[PBE0-D3(BJ)] gas-phase reaction Ge(acac)2 + H2O → Ge(OH)(acac) + Hacac, acac: acetylacetonato (remark: not checked against measurements): molar enthalpy of reaction, Δ_rH_m, at 298 K = -0.8 kJ mol⁻¹, entropy of reaction, ΔS_rxn (T = 298 K, P = 1 bar) = 46 J/(mol K)
[PBE0-D3(BJ)] gas-phase reaction BH2Et → BH + C2H6 (remark: not checked against measurements): molar enthalpy of reaction, Δ_rH_m, at 298 K = 374.1 kJ mol⁻¹, entropy of reaction, ΔS_rxn (T = 298 K, P = 1 bar) = 118 J/(mol K)